With SevenNet-0 (machine-learned potential), we obtain for Rb3CO3F in P63/m an E_f of -1.98 eV per atom.